{"compound": "BaAlGaPo4", "space_group": "I222", "method": "r²SCAN+rVV10", "volume [Å³ per atom]": 37.3}